DFT results

Al2 Fe1 Zr6 (P-62m) by r²SCAN (remark: the crystal is unstable) -> exothermicity of the H2 uptake reaction 2.15 eV per molecule